Computed values

Q: What does DFT (PBEsol) give for LiLa2TaO6 (P21/c)?
A: The static εr is 31.